{"compound": "TaMo2WS8", "space_group": "Imm2, no. 44", "method": "r2SCAN+D3(BJ)", "density [g cm⁻³]": 6.176, "average nearest-neighbor distance [Å]": 2.411, "cell length a [Å]": 3.211, "unit cell dimension b [Å]": 24.46, "cell parameter along the c axis [Å]": 5.568, "mean separation ⟨d⟩ between tantalum and its 6 closest neighbors [Å]": 2.438}
{"compound": "LiErS2", "space_group": "R-3m", "method": "PBEsol", "density [g cm⁻³]": 5.152, "average nearest-neighbor distance [Å]": 2.677, "separation of the closest pair of atoms [Å]": 2.674}
{"compound": "Cd8Te3Se4S", "space_group": "Cm", "method": "HSE06", "density [g cm⁻³]": 5.489, "average nearest-neighbor distance [Å]": 2.667, "cell length a [Å]": 14.48, "unit cell dimension b [Å]": 8.869, "cell parameter along the c axis [Å]": 10.55, "β angle of the conventional unit cell [degrees]": 133.3}
{"compound": "SrCaCd2P3", "space_group": "Cm, no. 8", "method": "HSE06", "density [g cm⁻³]": 4.495, "average nearest-neighbor distance [Å]": 2.665, "cell length a [Å]": 15.97, "unit cell dimension b [Å]": 4.304, "cell parameter along the c axis [Å]": 11.91, "β angle of the conventional unit cell [degrees]": 126.5}
{"compound": "V2Al", "space_group": "I4/mmm, no. 139", "method": "r2SCAN", "density [g cm⁻³]": 5.082, "average nearest-neighbor distance [Å]": 2.565, "mean separation ⟨d⟩ between aluminum and its 10 closest neighbors [Å]": 2.724}
{"compound": "ordered Fe2Co3Al0.5Ga0.5", "space_group": "C2/m, no. 12", "method": "r2SCAN", "density [g cm⁻³]": 8.157, "average nearest-neighbor distance [Å]": 2.434, "cell length a [Å]": 8.011, "unit cell dimension b [Å]": 5.692, "cell parameter along the c axis [Å]": 6.339, "β angle of the conventional unit cell [degrees]": 108.4}
{"compound": "Sc2CoRh3Sn2", "space_group": "Fmmm", "method": "r2SCAN", "density [g cm⁻³]": 8.960, "average nearest-neighbor distance [Å]": 2.754, "cell length a [Å]": 6.994, "unit cell dimension b [Å]": 8.512, "cell parameter along the c axis [Å]": 8.654, "mean separation ⟨d⟩ between cobalt and its 8 closest neighbors [Å]": 2.768}
{"compound": "Zr5TaRu8Al2", "space_group": "P2/m, no. 10", "method": "r2SCAN", "density [g cm⁻³]": 9.632, "average nearest-neighbor distance [Å]": 2.709, "cell length a [Å]": 7.804, "unit cell dimension b [Å]": 4.501, "cell parameter along the c axis [Å]": 7.807, "β angle of the conventional unit cell [degrees]": 109.5}
{"compound": "CsRbPtBi2", "space_group": "Cmcm, no. 63", "method": "HSE06", "density [g cm⁻³]": 6.863, "average nearest-neighbor distance [Å]": 3.099, "cell length a [Å]": 7.751, "unit cell dimension b [Å]": 14.72, "cell parameter along the c axis [Å]": 7.054, "mean separation ⟨d⟩ between cesium and its 2 closest neighbors [Å]": 3.929}
{"compound": "ordered Sn0.25Si0.75O2", "space_group": "P3m1, no. 156", "method": "HSE06", "density [g cm⁻³]": 2.377, "average nearest-neighbor distance [Å]": 1.625, "cell length a [Å]": 5.417, "cell parameter along the c axis [Å]": 9.096, "mean separation ⟨d⟩ between silicon and its 4 closest neighbors [Å]": 1.614, "mean separation ⟨d⟩ between tin and its 4 closest neighbors [Å]": 1.872}
{"compound": "Ag2Al2S2TeSe", "space_group": "P1", "method": "HSE06", "density [g cm⁻³]": 4.612, "average nearest-neighbor distance [Å]": 2.400, "cell length a [Å]": 5.918, "unit cell dimension b [Å]": 6.044, "cell parameter along the c axis [Å]": 6.764, "mean separation ⟨d⟩ between tellurium and its 4 closest neighbors [Å]": 2.689}
{"compound": "Sr2CuAgZn", "space_group": "Cm, no. 8", "method": "PBEsol", "density [g cm⁻³]": 5.581, "average nearest-neighbor distance [Å]": 2.848, "mean separation ⟨d⟩ between copper and its 3 closest neighbors [Å]": 2.628, "mean separation ⟨d⟩ between silver and its 3 closest neighbors [Å]": 2.725}